Simulation summary

reaction Ru(C6H6)(tmm)* → Ru(CH2C(CH)CH2)(C6H6)* + H* on Ru(0001) precovered with 3.1 tmm per nm², 1.59 nm² cell, tmm: trimethylenemethane | rev-vdW-DF2 | C-H distance in the transition state (breaking bond) 1.68 Å | magnitude of the transition state's imaginary frequency (rigid slab) 843 cm-1 | net Bader charge on the adsorbate in the transition state -0.21 e | zero-point correction to the forward barrier -0.20 eV
reaction Rh(acac)(cod)* → Rh(cyclo[CCH2CH2CHCHCH2CH2CH])(acac)* + H* on Rh(211) precovered with 1.1 acac per nm², 1.78 nm² cell, acac: acetylacetonate, cod: 1,5-cyclooctadiene | rev-vdW-DF2 | C-H distance in the transition state (breaking bond) 1.61 Å | magnitude of the transition state's imaginary frequency (rigid slab) 730 cm-1 | net Bader charge on the adsorbate in the transition state -0.45 e | zero-point correction to the forward barrier -0.12 eV